Simulation summary

crystal, system, theory, remark, depth of the bulk conduction band minimum below the mean vacuum level of the two faces [eV]
"slab model of the tetragonal HfO2 (112) surface (P42/nmc, free-standing, 8 cation layers)", "indices referred to a 3.6 × 3.6 × 5.2 Å cell, 1 O adsorbed as peroxide per 36 Å² surface cell on each side", one-shot HSE06 on r2SCAN+rVV10 orbitals and geometries, not checked against measurements; the k-mesh can miss a band edge, 1.96